| Formula | Symmetry | Method | Formation energy per atom [eV per atom] |
|---|---|---|---|
| B$_{3}$AlN$_{3}$As | Pmm2 | RPA@r²SCAN | -0.63 |
| HfNi$_{4}$Hg | F$\bar{4}$3m | r²SCAN+rVV10 | -0.33 |